Calculations on an O atom (bonded to 1 In, 1 Ga and 2 Zn; 3.37 Å from the defect) at an O vacancy (charge +2; the missing O was bonded to 1 Ga and 2 Zn; nearest metals Ga at 2.5 Å, Zn at 2.8 Å, Zn at 2.9 Å, In at 3.0 Å and Ga at 3.7 Å) in low-density amorphous structure of InGaZnO4 at 4.75 grams per cubic centimetre with r²SCAN (remark: such values missed their lab check; a learned potential made the glass) yield a ¹⁷O C_Q of 3.11 MHz and an electric field gradient asymmetry parameter of 0.42.
With r²SCAN, we obtain for an O atom (bonded to 3 Ga; 2.64 Å from the defect) at an O vacancy (charge +2; the missing O was bonded to 3 Ga; nearest metals Ga at 2.0 Å, Ga at 2.2 Å, Ga at 2.3 Å, Ga at 3.2 Å and Ga at 3.9 Å) in amorphous InGaO_x (In/Ga = 1/5) (remark: such values missed their lab check; a learned potential made the glass) a ¹⁷O C_Q of 6.44 MHz and an electric field gradient asymmetry parameter of 0.34.